Computed values

the aqueous cleavage of the Ti-N bond of Ti(OH)3-NHTi(OH)3 (a cluster model of the oxidised surface of a nitride of Ti) by HBr, 3 further explicit waters, etchant at 1 mol/L, its parts already together, a path on which the metal first binds the new group | ωB97M-V/C-PCM//B3LYP-D4 (remark: this method missed its lab check; includes the metal's uptake of water; the metal may hold too few waters; forms with a further bridge, which can be much lower, were left out) | Gibbs energy of the reactant complex relative to the separated reactants (25 °C): -78.7 kJ/mol | Gibbs energy of the first transition state relative to the separated reactants (Ti-Br forms, 25 °C): -64.3 kJ/mol | Gibbs energy of the intermediate relative to the separated reactants (with the bond whole and a new group other than water on the metal, 25 °C): -78.7 kJ/mol | Gibbs energy of the product complex relative to the separated reactants (25 °C): -132.2 kJ/mol
interphase-boundary diffusion of Hf along coincidence-matched Rh(111)/Al-terminated α-Al$_2$O$_3$(0001), 3:1 surface unit cells, twist angle 30°, in-plane strain in Al$_2$O$_3$ of -2.2% and -2.2% | RPBE (remark: the same calculation in r2SCAN missed its lab check; an idealized interface; the cell's two interfaces act on each other across the thin layer) | energy of the substitutional Hf above the most stable state of Hf there: 0.00 eV | energy of the pair of substitutional Hf and a vacancy on Rh sites above the most stable state of Hf there: 0.58 eV
amorphous In-Ga-Zn oxide (In:Ga:Zn = 1:3:6), In atom (neighbours O at 2.10, 2.13, 2.17 and 2.20 Å; H at 1.87 Å; nearest metal Ga at 3.24 Å; 1.86 Å from the defect) at an O vacancy holding one H (charge +1; as H on metal; the missing O was bonded to 3 In and 1 Zn; nearest metals In at 2.2 Å, In at 2.5 Å, Zn at 2.5 Å, In at 2.5 Å and In at 3.0 Å) | LAK ΔSCF on r2SCAN geometries (remark: not checked against measurements; a learned potential made the glass; without the cell's charged background, about 0.2 eV higher per unit of positive charge) | core-level In 3d binding-energy shift (relative to its element's mean in the defect-free film): 0.34 eV
(001)-oriented polar orthorhombic Hf$_{0.5}$Zr$_{0.5}$O$_2$ (space group Pca2_1) between short-circuited (110)-oriented molybdenum electrodes, 8 cation planes thick, ordered alloy, bcc Mo strained to fit the film, abrupt single-domain model, polarization counted from cubic fluorite, with Mo in place of all the outermost cations and 1 O added for each outermost cation at its top interface, polarized toward the top interface, planes counted from the interface that the polarization points away from | r2SCAN+rVV10 (remark: not checked against measurements) | density of states at the Fermi level in cation plane 1: 0.076 per eV per cation | density of states at the Fermi level in cation plane 2: 0.0037 per eV per cation | density of states at the Fermi level in cation plane 3: 0.00020 per eV per cation | density of states at the Fermi level in cation plane 4: 2e-05 per eV per cation | density of states at the Fermi level in cation plane 5: 7.5e-05 per eV per cation | density of states at the Fermi level in cation plane 6: 0.0012 per eV per cation